First-principles data

* rhombohedral ZrSn2S3Se3 in R3: DFT-LDA (remark: doubtful: the gap is so narrow that the bands may be inverted) electron effective mass m* 0.53 mₑ
* monoclinic ScYAl2N4 in P2/m: AK13 electron effective mass m* 0.45 mₑ
* Ba2CaSiO5 in P-42m: r2SCAN+D4 electron effective mass m* 0.43 mₑ
* monoclinic Cd2Zn2TeS3 in Cm: r2SCAN+D4 electron effective mass m* 0.15 mₑ
* rhombohedral Zn2In3AlO8 in R-3m: r2SCAN meta-GGA electron effective mass m* 0.25 mₑ
* rhombohedral K3TaSeTe3 in R3m: AM05 electron effective mass m* 0.98 mₑ
* monoclinic Ga5P3As2 in Cm: AK13 (remark: doubtful) electron effective mass m* 0.26 mₑ
* ZnCdHfO4 in Amm2: DFT-LDA electron effective mass m* 0.27 mₑ
* monoclinic Ga2Ge2O7 in C2/m: MGGAC electron effective mass m* 0.29 mₑ
* triclinic Ag2HgGeTeSSe2 in P1: r2SCAN meta-GGA electron effective mass m* 0.09 mₑ
* SrCaS2O8 in R-3: r2SCAN+D4 electron effective mass m* 0.48 mₑ
* triclinic Ba2Ga2TaNbO10 in P-1: vdW-DF-cx electron effective mass m* 0.90 mₑ
* monoclinic LaYSe4 in C2/m: HSE06 hybrid DFT electron effective mass m* 0.43 mₑ
* KLiCu2Br4 in I222: DFT-LDA electron effective mass m* 0.51 mₑ
* Zr2SnGeO8 in Cmmm: rSCAN electron effective mass m* 0.40 mₑ
* orthorhombic Ca4SiGeO8 in F222: GGA-PBEsol electron effective mass m* 0.44 mₑ
* rhombohedral ScZn2SbS6 in R3: AM05 electron effective mass m* 0.57 mₑ
* H2InBr5 in P1: r2SCAN+D3(BJ) electron effective mass m* 0.69 mₑ
* trigonal SrCa2S3 in P-3m1: OFR2 electron effective mass m* 0.42 mₑ
* FrRb2Ag3Bi2 in R-3m: GGA-PBEsol electron effective mass m* 0.24 mₑ
* rhombohedral Zn3GaAlO6 in R3m: GGA-PBEsol electron effective mass m* 0.22 mₑ
* orthorhombic Y2Se2Te in Immm: rSCAN electron effective mass m* 0.40 mₑ
* orthorhombic CaZn3SeTeS2 in Pmm2: GGA-PBEsol electron effective mass m* 0.18 mₑ
* tetragonal InGaB2N4 in I-42m: GGA-PBEsol electron effective mass m* 0.28 mₑ
* tetragonal Ag3PS4 in I-42m: HISS electron effective mass m* 0.26 mₑ
* monoclinic ZrTiSe2S4 in Pm: r2SCAN+D3(BJ) electron effective mass m* 0.98 mₑ
* trigonal LaMnAsO6 in P312: GGA-PBEsol electron effective mass m* 1.09 mₑ
* hexagonal BaSr5O6 in P-62m: mBEEF electron effective mass m* 0.75 mₑ
* trigonal Ca2In2S5 in P-3m1: r2SCAN+D3(BJ) electron effective mass m* 0.23 mₑ
* monoclinic K2AuCuS2 in C2/m: r2SCAN+D4 electron effective mass m* 0.36 mₑ
* tetragonal Ag2RbPS4 in I-42m: r2SCAN meta-GGA electron effective mass m* 0.26 mₑ
* Rb6Te2SeS in P3: r2SCAN meta-GGA (remark: doubtful) electron effective mass m* 0.49 mₑ